At the r2SCAN level, Ga substituting for Si at the C core of a 90° Shockley partial in CSi [F-43m] (Burgers vector 1/6⟨112⟩, line along ⟨110⟩, glide plane (111), core structure: glide set, with the double-period reconstruction, one defect per 12.3 Å of line) (remark: this method missed its lab check in Si) shows a binding energy to the dislocation (positive if they attract, charge -1) of 0.53 eV and a binding energy to the dislocation (positive if they attract, charge 0) of 0.78 eV.